Simulation summary

Formula  Symmetry  Case  Theory  Remark  Total spin magnetic moment of the cell [Bohr magnetons]
Cd3 S5 Se1 Zn3  P3m1  neutral V_Zn (next to 3 S and 1 Se), 36-atom supercell  PBEsol  doubtful  0.023